DFT results

When YScGaN₃ in P3m1, no. 156 is calculated with DFT (PBEsol), the Debye temperature derived from elastic moduli is 544.5 K. We ran PET-OMat-S (machine-learned potential) on TaCu in R-3m and found that its Debye temperature derived from elastic moduli is 198.6 K. We ran PET-OMAD-S (machine-learned potential) on ordered Si₀.₅Ge₀.₅ in Imm2, no. 44 and found that its Debye temperature derived from elastic moduli is 366.4 K. When ordered Hf₀.₅Ti₀.₅N in P4/mmm, no. 123 is calculated with DFT (PBEsol), the Debye temperature derived from elastic moduli is 643.2 K. When LaBiGa₂O₆ in R3, no. 146 is calculated with BLYP, the Debye temperature derived from elastic moduli is 380.4 K. When TlInSSe in R3m is calculated with DFT (PBE), the Debye temperature derived from elastic moduli is 196.4 K. When SnSb₂O₆ in R3, no. 146 is calculated with PBE+D3(BJ), the Debye temperature derived from elastic moduli is 237.1 K. We ran DFT (PBEsol) on HfZn₂Ge in P4/mmm, no. 123 and found that its Debye temperature derived from elastic moduli is 323.0 K.